First-principles data

crystal & symmetry & system & functional & remark & highest phonon wavenumber at q = 0 (without LO–TO splitting) [cm^-1] \\
\hline
antifluorite Li$_2$Se & - & - & PBEsol & without LO-TO splitting & 352 \\
NaN3 & R-3m & at 7.5 GPa & PBEsol & without LO-TO splitting & 2343 \\